Calculated properties

DFT (r2SCAN) run on Pd3Pb2S2 (Cmcm) finished: heat of formation = -0.48 eV atom⁻¹
r2SCAN+U run on Ag4Mn3O8 (silver manganese oxide) (P4_132, no. 213) finished: heat of formation = -1.17 eV atom⁻¹
DFT (r2SCAN) run on Ba2SnSb2S6 (P-3, no. 147) finished: theoretical density = 4.15 g/cc, ΔE vs. competing phases = 73 meV atom⁻¹, cohesive energy per atom = 3.85 eV atom⁻¹
DFT (r2SCAN) run on antiperovskite La3InC finished: cell volume per atom = 29.0 Å³ per atom